Formula, Space group, Case, Theory, Remark, Density of states within about 0.4 eV of the Fermi energy [states/eV per atom]
SiGe, Iba2, "As substituting for Si, 25% As", GGA-PBEsol, -, 0.301
orthorhombic Rh3Ru, Imm2, -, LAK, -, 1.393
triclinic NbTaVC3, P-1, "neutral carbon-site vacancy (next to 2 Nb, 1 Ta and 3 V), 24-atom cell", GGA-PBEsol, -, 0.410
LaNi4Zn, P-6m2, -, optB88-vdW, doubtful, 0.740
SnSi2Ge3, P3m1, -, optB88-vdW, -, 0.071
hexagonal Al6ThLu, P-6m2, "neutral interstitial nitrogen, 24-atom cell", GGA-PBEsol, -, 0.415
rhombohedral TaSiC2, R3m, "aluminum incorporated on the silicon sublattice, 1 in 7", GGA-PBE, -, 0.333
tetragonal VHfSi, P4/nmm, -, AM05, -, 0.476
tetragonal Al6TaTi, P4/mmm, "neutral tantalum-site vacancy, 32-atom cell", LAK, -, 0.283
tetragonal Zn2HfBa, P4/mmm, "tantalum incorporated on the hafnium sublattice, 1 in 8", GGA-PBEsol, -, 0.682
trigonal SnTaSe4, P-3m1, "arsenic incorporated on the selenium sublattice (next to 3 Ta), 6.25% As", PBE+D3(BJ), -, 0.312
triclinic ordered Hf0.5Zr0.5N, P-1, "neutral interstitial hydrogen, 32-atom cell", rev-vdW-DF2, -, 0.307